Task: estimate the r²SCAN+D3(BJ) result for a neutral Ti interstitial in Ti3Bi (C2) (32-atom supercell, Ti-rich conditions).
Answer: ΔE_f 1.6 eV